Within r2SCAN+rVV10, a (001) superlattice of rutile TiO2 and SnO2 (1 and 3 cation planes in turn, stress-free, space group Cmmm) (remark: not checked against measurements) is found to have an effective number of nearest neighbors around Ti of 6, a maximum Ti displacement from the ideal position of 0.00 Å and a maximum O displacement from the ideal position of 0.07 Å. an anatase TiO₂/GeO₂ (001) superlattice (1 and 1 cation planes in turn, stress-free, space group I-4m2) was studied in r2SCAN+rVV10 (remark: not checked against measurements), where its effective number of nearest neighbors around Ti equals 5.9, its maximum Ti displacement from the ideal position equals 0.00 Å and its maximum O displacement from the ideal position equals 0.11 Å. TiO₂:Ga (rutile, 2 Ga_Ti + 1 V_O in 8 f.u.) (lowest arrangement found, (001) film at +2% biaxial strain, space group P1) was studied in r2SCAN+rVV10 (remark: not checked against measurements), where its effective number of nearest neighbors around Ti equals 5.5, its maximum Ti displacement from the ideal position equals 0.31 Å and its maximum O displacement from the ideal position equals 0.24 Å. a perovskite (SrTiO₃)_8 cell with Zn occupying 1 and Ta occupying 2 of the Ti positions (lowest arrangement found, stress-free, space group P1) was studied in r2SCAN+rVV10 (remark: not checked against measurements; its symmetry isn't settled), where its effective number of nearest neighbors around Ti equals 5.7, its maximum Ti displacement from the ideal position equals 0.11 Å, its mean bond distance around Ta equals 1.979 Å, its length of the shortest bond to any tantalum atom equals 1.922 Å, its effective number of nearest neighbors around Ta equals 6 and its maximum Ta displacement from the ideal position equals 0.03 Å. anatase TiO2 with 2 Y for Ti and 2 Cl for O in 8 formula units (lowest arrangement found, stress-free, space group P-1) was studied in r2SCAN+rVV10 (remark: not checked against measurements; functionals give different forms of the anatase cell), where its effective number of nearest neighbors around Ti equals 5.1, its maximum Ti displacement from the ideal position equals 0.81 Å, its maximum O displacement from the ideal position equals 0.79 Å and its maximum Cl displacement from the ideal position equals 1.22 Å. Within r2SCAN+rVV10, TiO₂:Al (rutile, 2 Al_Ti + 1 V_O in 8 f.u.) (lowest arrangement found, (001) film at 0% biaxial strain, space group Cm) (remark: not checked against measurements) is found to have an effective number of nearest neighbors around Ti of 5.4, a maximum Ti displacement from the ideal position of 0.44 Å and a maximum O displacement from the ideal position of 0.28 Å. a perovskite (SrTiO₃)_4 cell with In occupying 1 and Ta occupying 1 of the Ti positions (lowest arrangement found, stress-free, space group P1) was studied in r2SCAN+rVV10 (remark: not checked against measurements), where its effective number of nearest neighbors around Ti equals 5.6, its maximum Ti displacement from the ideal position equals 0.12 Å, its mean bond distance around In equals 2.125 Å, its length of the shortest bond to any indium atom equals 2.119 Å, its effective number of nearest neighbors around In equals 6 and its maximum In displacement from the ideal position equals 0.03 Å. Within r2SCAN+rVV10, a perovskite (CaTiO₃)_8 cell with Y occupying 1 and Ta occupying 1 of the Ti positions (lowest arrangement found, stress-free, space group P1) (remark: not checked against measurements) is found to have an effective number of nearest neighbors around Ti of 5.6, a maximum Ti displacement from the ideal position of 0.13 Å, a mean bond distance around Ta of 1.980 Å, a length of the shortest bond to any tantalum atom of 1.936 Å, an effective number of nearest neighbors around Ta of 5.9 and a maximum Ta displacement from the ideal position of 0.02 Å. Zr-doped SrTiO₃ perovskite (4 Zr replacing Ti per 8 f.u.) (one quasi-random cell, stress-free, space group Cc) was studied in r2SCAN+rVV10 (remark: not checked against measurements), where its effective number of nearest neighbors around Ti equals 5.5, its maximum Ti displacement from the ideal position equals 0.14 Å, its mean bond distance around Zr equals 2.076 Å, its length of the shortest bond to any zirconium atom equals 2.039 Å, its effective number of nearest neighbors around Zr equals 6 and its maximum Zr displacement from the ideal position equals 0.04 Å. rutile TiO2 with 2 Al for Ti and 2 F for O in 8 formula units (lowest arrangement found, stress-free, space group Cm) was studied in r2SCAN+rVV10 (remark: not checked against measurements), where its effective number of nearest neighbors around Ti equals 5.5, its maximum Ti displacement from the ideal position equals 0.29 Å, its maximum O displacement from the ideal position equals 0.09 Å and its maximum F displacement from the ideal position equals 0.09 Å. P21/c HfO₂ with 18.8% of the cations replaced by Ti (stress-free, one quasi-random Hf26Ti6O64 cell) was studied in r2SCAN+rVV10, where its effective coordination number around Ti equals 5.8, its mean bond length around Ti equals 2.002 Å, its effective coordination number around Hf equals 6.7, its mean bond length around Hf equals 2.119 Å, its effective coordination number around O equals 3.4 and its mean bond length around O equals 2.098 Å. Within r2SCAN+rVV10, SrTiO₃ in its perovskite form ((111) film at -0.5% biaxial strain, space group P-1) (remark: not checked against measurements; its symmetry isn't settled) is found to have an effective number of nearest neighbors around Ti of 6, a maximum Ti displacement from the ideal position of 0.00 Å and a maximum O displacement from the ideal position of 0.14 Å.